DFT results

We ran r2SCAN+rVV10 on a surface O atom (bonded to 3 Cu, and to B of the adsorbate; 0.1 Å below the adsorbate-free surface's top heavy atom) beside reacted B2H6 (rearranged) on clean Cu$_2$O(111) (surface coverage 0.81 nm⁻²) (remark: another termination may be more stable; the surface is metastable, as it has a lower form; includes a rearrangement of the slab; other products may be lower) and found that its shortest bond length O-Cu is 1.86 Å, its longest bond length O-Cu is 1.89 Å and its bond length O-B (to the adsorbate) is 1.49 Å. When V$_{Ti}$ in anatase TiO$_2$ (space group I4$_1$/amd, tetragonal) (total magnetic moment 1 μB for q = -1 and 0 μB for q = -2, metastable configuration at q = -1) is calculated with HISS (remark: one charge is never the lowest (negative U); such barriers missed their lab check, and real ones can be far lower), the classical capture barrier from the configuration-coordinate curves (electron capture at charge -1) is 0.00 eV and the Marcus capture barrier (electron capture at charge -1) is 0.00 eV. We ran DFT (r2SCAN) on cleavage fracture on a (111) plane decorated with Co_Rh substitutional defects in Rh (space group Fm$\bar{3}$m, cubic) (Co areal density 4.0 nm⁻², i.e. 1 per 4 in-plane primitive cells, uncharged cell, interlayer spacing 2.19 Å at the cut) (remark: r2SCAN probably overstates the clean faces' magnetism) and found that its largest atomic magnetic moment (at a rigid opening of 0.25 Å) is 2.37 μB, its largest atomic magnetic moment (at a rigid opening of 0.45 Å) is 2.36 μB, its largest atomic magnetic moment (at a rigid opening of 0.65 Å) is 2.36 μB, its largest atomic magnetic moment (at a rigid opening of 0.9 Å) is 2.37 μB, its largest atomic magnetic moment (at a rigid opening of 1.4 Å) is 2.32 μB and its largest atomic magnetic moment (at a rigid opening of 2.2 Å) is 2.31 μB. We ran LAK on r2SCAN geometries on C2/m β-Ga$_2$O$_3$ with 1.67% Lu substitution on the Ga sublattice (6.3×10²⁰ dopants/cm³) (neutral dopant in a periodic supercell, site coordinated by 6 O, undoped r2SCAN lattice parameters, without SOC) (remark: not checked against measurements) and found that its number of free carriers per dopant in the host's bands is 0.00. When Ga on Ge's site next to S on Ge's site in diamond-cubic Ge (space group Fd-3m) (at the measured lattice, charge 0, spin 1/2, about C3v symmetry, nucleus: Ge with 4 Ge at 2.45 to 2.46 Å, 2.45 Å from the atom with the most spin, mean of 6 alike) is calculated with hybrid DFT (HSE06) (remark: the cell is far too small for this state; sensitive to the k-mesh; the isotropic part lacks core polarization), the isotropic ⁷³Ge hyperfine coupling a is -7.12 MHz and the axial ⁷³Ge hyperfine coupling b (A∥ = a + 2b) is -0.45 MHz. When a neutral Sb atom on N's site in clean InN(10-10) (1.61 nm² cell) is calculated with rev-vdW-DF2//r2SCAN+rVV10 (remark: r2SCAN+rVV10 missed its lab check; includes a rearrangement of the surface), the segregation energy from the sixth atomic layer to the third atomic layer (negative if favourable) is -0.60 eV. We ran HSE06 on r2SCAN geometries on an O atom (neighbours Zn at 2.18 Å (which has 5 O), In at 2.18 Å (5 O), In at 2.19 Å (6 O), In at 2.41 Å (5 O); 3.36 Å from the defect) at an O vacancy with one H 2.8 Å away (charge -1; as H on metal; the missing O was bonded to 3 In and 1 Ga; the metals nearest to the vacant site are Ga at 1.4 Å, In at 2.0 Å, In at 2.5 Å, In at 3.6 Å and Ga at 3.9 Å) in amorphous mixed oxide of indium, gallium and zinc in the atomic proportions 3:1:1 (remark: such values missed their lab check; a learned potential made the glass; metals trap two of the electrons, and in HSE06 such forms are almost never as stable as charge +1) and found that its quadrupole coupling C_Q of ¹⁷O is -3.10 MHz and its field-gradient asymmetry η is 0.26. When heavily Be-doped InAlP$_2$ (P-4m2) with 6.25% substitution on the Al sublattice (6.8×10²⁰ cm⁻³) (ordered alloy, periodic dopants in charge state q = 0, undoped lattice parameters from r2SCAN, w/o SOC) is calculated with TASK on r2SCAN geometries (remark: not checked against measurements), the Fermi level below the valence band edge (undoped host with as many holes in jellium) is 0.218 eV.